{"formula": "adsorbed SiF2 on amorphous Al2O3 at an OH coverage of 7.2 groups per nm²", "case": "coverage 0.90 per nm², intact", "xc": "r2SCAN+rVV10", "remark": "one small patch, and a learned potential made the glass; the surface is metastable, as it has a lower form; a bond of the surface opens", "shortest adsorbate–surface Si–O distance [Å]": 1.85, "shortest hydrogen bond donated by surface O-H groups, H···F distance [Å]": 1.97, "largest-magnitude change in Si-F bond length on adsorption (signed) [Å]": 0.084}